ordered Ta0.5Nb0.5N [P-6] / DFT-PBEsol (remark: doubtful) / DOS near EF (about ±0.4 eV): 0.132 states/eV per atom
Hf2S2SeTe [P3m1] / DFT (LDA) / DOS near EF (about ±0.4 eV): 0.194 states/eV per atom
Pd7PtGe4Si4 [Pm] / DFT-r2SCAN / DOS near EF (about ±0.4 eV): 0.256 states/eV per atom
Ni4AuCuSn2 intermetallic [R-3m], lithium-for-nickel substitution (next to 3 Au, 1 Cu, 6 Ni and 4 Sn), substitution level 1/16 / DFT-r2SCAN / DOS near EF (about ±0.4 eV): 0.477 states/eV per atom
ordered Sn0.25Ge0.75 [R3m] / DFT-PBE / DOS near EF (about ±0.4 eV): 0.101 states/eV per atom
Hf3TaTi4Si8 (hafnium tantalum titanium silicide) [Pm], aluminum-for-silicon substitution (site 8 of 8), 12.5% Al-doped / DFT-r2SCAN / DOS near EF (about ±0.4 eV): 0.372 states/eV per atom
Hf5ZrN6 (hafnium zirconium nitride) [P-6m2] / DFT (LDA) / DOS near EF (about ±0.4 eV): 0.241 states/eV per atom
Zr4WC5 (zirconium tungsten carbide) [R-3m] / DFT-r2SCAN / DOS near EF (about ±0.4 eV): 0.213 states/eV per atom
ordered Zr0.25Ti0.75N [Cmmm] / DFT-r2SCAN / DOS near EF (about ±0.4 eV): 0.411 states/eV per atom
trigonal BaSi2 / DFT-PBE / DOS near EF (about ±0.4 eV): 0.341 states/eV per atom
Ti4C3N [Pm-3m], sulfur-for-nitrogen substitution, substitution level 1/4 / DFT-PBEsol / DOS near EF (about ±0.4 eV): 0.270 states/eV per atom
WMoTe4 [Pmn21] / DFT (LDA) / DOS near EF (about ±0.4 eV): 0.321 states/eV per atom
TiPdGe [P31m], neutral Pd-on-Ge antisite (next to 6 Pd and 3 Ti), 27-atom cell / DFT-PBE / DOS near EF (about ±0.4 eV): 0.689 states/eV per atom
Ba2CuO2Se [P4/mmm] / WC (remark: doubtful) / DOS near EF (about ±0.4 eV): 0.254 states/eV per atom
Ag3Cu2AuIn2 [Pmm2] / r2SCAN+rVV10 / DOS near EF (about ±0.4 eV): 0.267 states/eV per atom
CuRh2Se4 (copper rhodium selenide) [I4_1/amd] / DFT-PBEsol / DOS near EF (about ±0.4 eV): 0.440 states/eV per atom
HfZrTi2Se8 (hafnium zirconium titanium selenide) [P2/m], arsenic-for-selenium substitution (site 3 of 4), substitution level 1/16 / PBE+D3(BJ) / DOS near EF (about ±0.4 eV): 0.317 states/eV per atom
ordered Rb0.25K0.75Bi2 [P-4m2] / DFT-PBE (remark: doubtful) / DOS near EF (about ±0.4 eV): 0.548 states/eV per atom
TaVC (tantalum vanadium carbide) [P3m1] / DFT-PBEsol / DOS near EF (about ±0.4 eV): 0.511 states/eV per atom
CsGaRe2O6 (cesium gallium rhenium oxide) [P4/mmm], antimony-for-rhenium substitution, substitution level 1/6 / DFT-PBE / DOS near EF (about ±0.4 eV): 0.395 states/eV per atom
Ge2Sn [P3m1], phosphorus-for-tin substitution (site 2 of 2), substitution level 1/8 / DFT-PBE / DOS near EF (about ±0.4 eV): 0.147 states/eV per atom
Nb3B2 (niobium boride) [P4/mbm], tantalum-for-niobium substitution (6-fold site), substitution level 1/18 / AM05 / DOS near EF (about ±0.4 eV): 0.326 states/eV per atom
Nb6AlSb [Pm-3], neutral Al vacancy, 32-atom cell / DFT-PBEsol / DOS near EF (about ±0.4 eV): 1.129 states/eV per atom
Cd2SnSe3 (cadmium tin selenide) [P-3m1] / DFT-r2SCAN (remark: doubtful) / DOS near EF (about ±0.4 eV): 0.065 states/eV per atom